Calculated properties

gas-phase dissociative electron attachment e⁻ + MoCl(NMe2) → MoCl + NMe2⁻ | r2SCAN-D4//ωB97X-D3(BJ) (remark: not checked against measurements) | Eth (thermochemical, 0 K): 2.50 eV
sodium–zirconium neutral-atom pair in isolation, ΔE = E_pair − ΣE_atom, lowest electronic state identified | scalar-relativistic ωB97M-V (remark: not checked against measurements) | interatomic potential at 1.8 Å: 4.184 eV | interatomic potential at 2 Å: 2.061 eV | interatomic potential at 2.2 Å: 0.910 eV | interatomic potential at 2.4 Å: 0.229 eV | interatomic potential at 2.6 Å: -0.164 eV | interatomic potential at 2.8 Å: -0.377 eV
CH₃C(N)NH₂* on Co(0001) | rev-vdW-DF2 (remark: this method missed its lab check) | formation energy relative to CH₄(g), NH₃(g) and H₂(g): 1.25 eV
amorphous TiO2 with 4.1 OH per nm², full inhibitor layer of ethanol (bound by EtOH + OH* → C2H5O* + H2O), 1.46 nm² cell, 4.1 molecules per nm² | HSE06-D3(BJ)//r2SCAN+rVV10 (remark: r2SCAN+rVV10 missed its lab check on layers' densities and losses; one patch of a glass that a learned potential made; sensitive to the site) | mean reaction energy per molecule: -0.17 eV | reaction energy for re-adsorption of the most weakly bound molecule: 0.08 eV